Calculated properties

Task: estimate the PBEsol result for ZrOsBe intermetallic (space group Pnma).
Answer: D_calc 11.26 g/cm3 and electronic density of states at the Fermi level N(E_F) 0.42 per eV per atom

Task: estimate the r²SCAN+rVV10 result for Li2SnSe3 (lithium tin selenide) (space group Cc).
Answer: D_calc 4.05 g/cm3, ΔE vs. competing phases -7 meV per atom and E_coh per atom 3.42 eV per atom
When Li2SnSe3 (monoclinic) is measured, the density is 4.078 g/cm³ (single crystal, calculated from X-ray cell).

Task: estimate the r²SCAN result for La3RuIr2Sn3 intermetallic (space group P-62m).
Answer: D_calc 10.07 g/cm3, ΔE vs. competing phases 16 meV per atom, E_coh per atom 5.44 eV per atom and electronic density of states at the Fermi level N(E_F) 0.68 per eV per atom

Q: What does r²SCAN give for Y2MgH2 (yttrium magnesium hydride) (space group I4/mmm)?
A: The D_calc is 3.73 g/cm3, the ΔE vs. competing phases is 4 meV per atom, the E_coh per atom is 3.45 eV per atom and the electronic density of states at the Fermi level N(E_F) is 0.37 per eV per atom.

Q: What does r²SCAN give for PrNi2As2 (space group P4/nmm)?
A: The D_calc is 8.12 g/cm3, the ΔE vs. competing phases is -7 meV per atom and the electronic density of states at the Fermi level N(E_F) is 0.36 per eV per atom.

Q: What does r²SCAN give for SrCN2 (space group I4/mcm)?
A: The D_calc is 3.80 g/cm3, the ΔE vs. competing phases is 30 meV per atom and the E_coh per atom is 5.70 eV per atom.

Task: estimate the PBEsol result for YPd2Be3 intermetallic (space group P6/mmm).
Answer: D_calc 6.57 g/cm3 and electronic density of states at the Fermi level N(E_F) 0.50 per eV per atom

Task: estimate the r²SCAN result for NbO(PO4) (niobyl phosphate) (space group P4mm).
Answer: D_calc 3.98 g/cm3 and E_coh per atom 6.11 eV per atom

Task: estimate the r²SCAN result for Ba3CaMoO7 (barium calcium molybdenum oxide) (space group Cmcm).
Answer: D_calc 5.72 g/cm3 and E_coh per atom 5.73 eV per atom

Task: estimate the r²SCAN result for beta-BaCu4S3.
Answer: D_calc 5.64 g/cm3, ΔE vs. competing phases 9 meV per atom and E_coh per atom 4.10 eV per atom

Task: estimate the r²SCAN+rVV10 result for CaGaSnH (calcium gallium tin hydride) (space group P3m1).
Answer: D_calc 4.77 g/cm3, ΔE vs. competing phases 21 meV per atom and E_coh per atom 3.25 eV per atom

Q: What does r²SCAN give for LiMg2Hg2 (space group P4/mbm)?
A: The D_calc is 7.13 g/cm3, the ΔE vs. competing phases is 54 meV per atom, the E_coh per atom is 1.42 eV per atom and the electronic density of states at the Fermi level N(E_F) is 0.30 per eV per atom.

Task: estimate the r²SCAN result for BaMn2Sb2 (space group I4/mmm).
Answer: D_calc 5.79 g/cm3, ΔE vs. competing phases -98 meV per atom and E_coh per atom 3.47 eV per atom

Task: estimate the r²SCAN result for Pb(OH)Br (lead hydroxide bromide) (space group P63mc).
Answer: D_calc 6.23 g/cm3, ΔE vs. competing phases 48 meV per atom and E_coh per atom 3.46 eV per atom
Measurements on Pb(OH)Br (rhombic (laurionite-type, bromolaurionite), Pnma) find a density of 6.721 g/cm³ (single crystal, 292 K, printed as specific gravity).

Task: estimate the PBEsol result for LuYIr2 intermetallic (space group Fm-3m).
Answer: D_calc 14.33 g/cm3 and electronic density of states at the Fermi level N(E_F) 0.38 per eV per atom

Task: estimate the r²SCAN+U result for Cs2NaAlBr6 (cesium sodium aluminum bromide) (space group Fm-3m).
Answer: D_calc 4.08 g/cm3 and ΔE vs. competing phases 35 meV per atom